Computed values

- RbCuCoTe2 in I-4m2, #119: r2SCAN net spin moment 0.6 μ_B/atom
- TiPt2S5Se in P3m1, #156: r²SCAN+D3(BJ) atomic volume 19 Å3/atom